| compound | space group | case | method | remark | result |
|---|---|---|---|---|---|
| Al₂O₃ | R-3c | Va(Al)-mediated Mg(Al) diffusion, corundum, q=-4 | r²SCAN | 1 of the search's elastic bands or relaxations gave no result, which could hide a lower path; The guest and the vacancy have formal charges of one sign, so they may repel, and be kept together only by the definition | migration barrier (within the (0 0 1) plane) 2.53 eV; top of the highest hop in which the guest moves 2.45 eV; upper bound on the migration barrier (in all three dimensions) 2.59 eV |
| MoS₂ | - | Va(S)-mediated N(S) diffusion, bulk 2H, q=-1, unpaired electrons: 2 | HSE | this method missed its lab check | migration barrier (within the (0 0 1) plane) 2.69 eV |
| Si₂N₂O | - | Ag interstitial migration, orthorhombic, q=+1 | CCSD(T) embedded in RPA+ | this method missed its lab check | migration barrier (along [0 0 1]) 0.75 eV |
| AlAs | - | Ag interstitial migration, zinc-blende, q=+1 | RPA+ on r2SCAN's orbitals | - | migration barrier (in all three dimensions) 0.30 eV |
| rhombohedral Bi₂Te₃ | R-3m | Bi vacancy migration, ion charge: 3, path: the easiest | HSE06 on a learned potential's paths | - | migration barrier 1.27 eV |
| GeO₂ | P4₂/mnm | As interstitial migration, rutile, q=+3 | r²SCAN | - | migration barrier (along [0 1 0]) 1.76 eV; upper bound on the migration barrier (in all three dimensions) 1.99 eV |
| BN | P6₃/mmc | Na interstitial migration, hexagonal, q=+1 | HSE | - | migration barrier (within the (0 0 1) plane) 0.37 eV |
| Ga₂O₃ | - | Ga vacancy migration, β-phase, q=-3 | RPA+ on r2SCAN's orbitals | In 90 sites r2SCAN's value is 1.57 eV, so it may not be converged with the cell's size; not checked against measurements | migration barrier (one hop, over the shortest distance, 3.04 Å) 1.16 eV |
| SiC | P6₃mc | Mo interstitial migration, 4H, q=+1, unpaired electrons: 1 | r²SCAN | - | migration barrier (within the (0 0 1) plane) 3.32 eV |
| Sr5Ta4O15 | P-3c1 | Sr migration by the interstitial mechanism, charge: 2, path: the easiest | HSE06 on a learned potential's paths | - | migration barrier 0.34 eV |
| GaN | - | Ni migration by the interstitial mechanism, wurtzite, charge 0 | CCSD(T) embedded in RPA+ | this method missed its lab check | migration barrier (within the (0 0 1) plane) 0.90 eV |
| HfO₂ | P2₁/c | P interstitial migration, monoclinic, q=+5 | HSE | - | migration barrier (within the (1 0 0) plane) 2.43 eV |
| AlN | - | Va(Al)-mediated In(Al) diffusion, wurtzite, q=-3 | HSE | this method missed its lab check | migration barrier (within the (0 0 1) plane) 2.42 eV |
| TiN | Fm-3m | Va(Ti)-mediated Nb(Ti) diffusion, rock-salt | r²SCAN | - | migration barrier (in all three dimensions) 4.60 eV; top of the highest hop in which the guest moves 4.60 eV |
| ZnTe | F-43m | Mn interstitial migration, zinc-blende, q=+1, unpaired electrons: 4 | r²SCAN | - | migration barrier (in all three dimensions) 0.41 eV |
| MgO | Fm-3m | Va(Mg)-mediated Be(Mg) diffusion, rock-salt, q=-2 | r²SCAN | - | migration barrier (in all three dimensions) 1.96 eV; top of the highest hop in which the guest moves 0.36 eV |
| ZrO2 | P21/c | Hf migration by the vacancy mechanism, monoclinic, on Zr's site, paired with a vacancy of Zr, charge -4 | r²SCAN | - | migration barrier (along [0 0 1]) 2.81 eV; top of the highest hop in which the guest moves 2.26 eV; upper bound on the migration barrier (within the (1 0 0) plane) 3.07 eV; upper bound on the migration barrier (in all three dimensions) 3.77 eV |
| ZnS | - | H interstitial migration, zinc-blende, q=+1 | RPA+ on r2SCAN's orbitals | this method missed its lab check | migration barrier (in all three dimensions) 0.67 eV |
| BeO | P6₃mc | Mg interstitial migration, wurtzite, q=+2 | r²SCAN | In r2SCAN a form with the displaced host atom further from the guest, or the host further rearranged, lies up to 0.2 eV below the lowest compact form | migration barrier (within the (0 0 1) plane) 1.03 eV; upper bound on the migration barrier (in all three dimensions) 1.50 eV |
| C | - | In interstitial migration, diamond-cubic, q=+1 | CCSD(T) embedded in RPA+ | In r2SCAN a form with the displaced host atom further from the guest, or the host further rearranged, lies up to 0.6 eV below the lowest compact form; At the highest saddle the closed shell isn't the lowest electronic state; If the spin changes on the way, to 2 unpaired electrons, the barrier in r2SCAN could be as low as 4.68 eV; If the spin changes on the way, to 2 unpaired electrons, the barrier in HSE06 could be as low as 4.81 eV; r2SCAN's value in the smaller cell, where this and the later corrections are taken, differs from the larger cell's by 0.28 eV; HSE06's own value at that k-point differs by 0.52 eV from that with the cell's usual sampling, so the defect's levels disperse or its state differs | migration barrier (in all three dimensions) 4.89 eV |
| GaAs | F-43m | V migration by the interstitial mechanism, zinc-blende, charge +2, unpaired electrons: 3 | r²SCAN | - | migration barrier (in all three dimensions) 1.44 eV |
| ordered Cd₀.₅Zn₀.₅Se | R3m | Se interstitial migration, path: the easiest | r2SCAN+rVV10 on a learned potential's paths | - | migration barrier 0.06 eV |
| InP | - | Ti interstitial migration, zinc-blende, q=+2, unpaired electrons: 2 | CCSD(T) embedded in RPA+ | - | migration barrier (in all three dimensions) 1.19 eV |
| Si | - | Zn interstitial migration, diamond-cubic, q=0 | CCSD(T) embedded in RPA+ | HSE06's gap at that k-point is only 0.18 eV in one structure, and the RPA is unsure at small gaps; The program warned of excitonic_instability and gap_may_close; The program warned of embedding_orbital_count_uncertain, excitonic_instability and gap_may_close | migration barrier (in all three dimensions) 0.96 eV |